First-principles data

TASK on r2SCAN geometries predicts that InAlP₂ (P-4m2) with 6.25% Se substitution for P (1.4×10²¹ cm⁻³) (ordered alloy supercell, periodic charge-neutral doping, pristine r2SCAN lattice constants, SOC not included) (remark: the same calculation in HSE06 missed its lab check; the band edge that is followed isn't the host's outermost in this method) has a theoretical doping-induced change in the separation of the host-like conduction and valence band edges of -0.014 eV.
TASK on r2SCAN geometries predicts that 1.56 at.% Ti-substituted Si (Fd-3m, impurity density 7.7×10²⁰ cm⁻³) (neutral dopants on a regular lattice, r2SCAN cell of the dopant-free crystal, SOC off) (remark: the same calculation in HSE06 missed its lab check) has a theoretical doping-induced change in the separation of the host-like conduction and valence band edges of -0.021 eV.
r2SCAN gives Zn₂SnO₄ (P₄₁₂₂), with 6.25% of O replaced by F (3.1 × 10^21 cm^-3) (neutral charge state, periodic dopant images, 3 Zn and 1 Sn nearest neighbours, cell held at the pristine r2SCAN lattice, site symmetry 1, SOC neglected) (remark: the same calculation in HSE06 missed its lab check; another form is close in energy, and other methods may prefer it) a theoretical doping-induced change in the separation of the host-like conduction and valence band edges of -0.210 eV.
HSE06 on r2SCAN geometries predicts that Zn-doped InAlP₂ (P-4m2, 1.4×10²¹ cm⁻³, 12.5% of In sites substituted) (ordered alloy supercell, periodic charge-neutral doping, pristine r2SCAN lattice constants, SOC not included) (remark: this method missed its lab check) has a theoretical doping-induced change in the separation of the host-like conduction and valence band edges of -0.033 eV.
LAK on r2SCAN+rVV10 geometries predicts that 2H-MoS2 (P63/mmc) with Te on 6.25% of the S sites (2.3×10²¹ cm⁻³) (bulk layered crystal, periodic array of neutral dopants, at the undoped r2SCAN+rVV10 lattice, no spin-orbit coupling) (remark: the same calculation in HSE06 missed its lab check) has a theoretical doping-induced change in the separation of the host-like conduction and valence band edges of -0.109 eV.